* cubic PtN$_2$ in No. 205, -0.8% (001) biaxial strain: HISS theoretical E$_{gap}$ 3.45 eV
* Fe5Sn in P4/mmm: hybrid DFT (HSE06) DOS near E$_F$ (about ±0.2 eV) 0.451 states/eV per atom, spin polarization P close to the Fermi level -45.36 %, G$_{VRH}$ 51.57 GPa, Young's modulus (Voigt–Reuss–Hill average) 132.9 GPa, elastic stiffness c11 152.2 GPa, elastic stiffness c12 100.4 GPa
* orthorhombic Al$_5$N$_3$O$_3$ in No. 25: DFT (PBEsol) CBM effective mass 0.52 m0
* rhombohedral YScGa$_2$N$_4$ in No. 160, with the lattice vectors of YScIn$_2$N$_4$: DFT (r2SCAN) (remark: doubtful: a control may not isolate what it is meant to, or may not be quite as described) CBM effective mass 0.35 m0
* monoclinic LaSc$_3$As$_4$Se$_4$ in No. 6, +1.5% (010) biaxial strain: PET-MAD-S 1.6 (machine-learned potential) total energy per atom referenced to zero strain 3.224 meV atom⁻¹, average of the two in-plane principal stresses (tension taken as positive) 1.535 GPa
* Sn3TeSeS4, sheet: rSCAN (remark: doubtful) CBM effective mass 0.35 m0
* tetragonal Hf$_2$Ir$_2$Co$_2$InGa in No. 115: DFT (r2SCAN) unit-cell parameter a 4.574 Å, c lattice constant 5.925 Å, crystallographic density D$_x$ 13.98 g/cm3, average nearest-neighbor distance 2.695 Å
* hexagonal W$_3$VS$_8$ in No. 187, with the lattice vectors of W$_3$VSe$_8$: hybrid DFT (HSE06) magnetic moment per atom 0.09 Bohr magnetons per atom